Simulation summary

HSE06 run on CsTlHgS₂ (P2/c) finished: formation energy = -0.63 eV per atom
HSE06 run on KBiHf₂O₆ (P4mm) finished: atomic volume = 14.3 Å³ per atom
GGA-PBEsol run on CsKS₂ (Imm2) finished: static dielectric constant ε0 = 5.6
PBEsol+D3(BJ)-ATM run on Cs₄TeSe (P4/mmm) finished: atomic volume = 48.9 Å³ per atom